Task: estimate the r²SCAN+D3(BJ) result for a sheet of 24H-CdI2 (P3m1) (3 layers).
Answer: cleavage energy Ecl 0.19 J m⁻²

Task: estimate the PET-MAD-S 1.6+D3(BJ) (machine-learned potential) result for a two-dimensional crystal of 4H-SnS2 (3 layers).
Answer: cleavage energy Ecl 0.31 J m⁻²

Task: estimate the rev-vdW-DF2 result for a two-dimensional crystal of 2H-WTe2 (2 layers).
Answer: cleavage energy Ecl 0.38 J m⁻²

Task: estimate the PBE+D3(BJ) result for a two-dimensional crystal of Hf2ZrS4Se2 (C2/m, monoclinic) (1 layer).
Answer: cleavage energy Ecl 0.41 J m⁻²

Task: estimate the PBE+D3(BJ) result for a sheet of 1T-HfSe2 (P-3m1) (2 layers).
Answer: cleavage energy Ecl 0.46 J m⁻²

Task: estimate the PBE+D3(BJ) result for a two-dimensional crystal of TiSSe (P6_3mc, hexagonal) (1 layer).
Answer: cleavage energy Ecl 0.50 J m⁻²

Q: What does PBE+D3(BJ) give for a two-dimensional crystal of ZrTe2 (P-3m1, trigonal) (1 layer)?
A: The cleavage energy Ecl is 0.57 J m⁻².

Q: What does LDA give for a two-dimensional crystal of Mo3S4Se2 (Cm, monoclinic) (1 layer)?
A: The cleavage energy Ecl is 0.29 J m⁻².

Task: estimate the PBE+D3(BJ) result for a two-dimensional crystal of SnSiS2Te2 (Pm, monoclinic) (2 layers).
Answer: cleavage energy Ecl 0.41 J m⁻²

Task: estimate the r²SCAN+D3(BJ) result for a two-dimensional crystal of HfSnSe2Te2 (Pm, monoclinic) (2 layers).
Answer: cleavage energy Ecl 0.30 J m⁻²

Task: estimate the LDA result for a two-dimensional crystal of Al2SeS (P6_3mc, hexagonal) (3 layers).
Answer: cleavage energy Ecl 0.15 J m⁻²

Q: What does optB88-vdW give for a two-dimensional crystal of NbSnS4 (P2/m, monoclinic) (1 layer)?
A: The cleavage energy Ecl is 0.43 J m⁻².

Task: estimate the PBE+D3(BJ) result for a sheet of TaSSe (P21/m) (2 layers).
Answer: cleavage energy Ecl 0.56 J m⁻²

Q: What does PBE+D3(BJ) give for a sheet of WMoS2Se2 (Cm) (2 layers)?
A: The cleavage energy Ecl is 0.62 J m⁻².

Task: estimate the PBE+D3(BJ) result for a sheet of 1T-HfS2 (P-3m1) (3 layers).
Answer: cleavage energy Ecl 0.43 J m⁻²

Q: What does LDA give for a two-dimensional crystal of C (R-3m, rhombohedral) (1 layer)?
A: The cleavage energy Ecl is 0.12 J m⁻².